intermetallic Ru3OsGa4Al4 in P4mm, no. 99 by Meep, on r2SCAN -> wire-grid transmittance T at λ = 365 nm 58 %
Ir8Bi3Sb5Se6S2 in R3, no. 146 by Meep, on r2SCAN with the gap of HSE06 -> wire-grid transmittance T at λ = 365 nm 58 %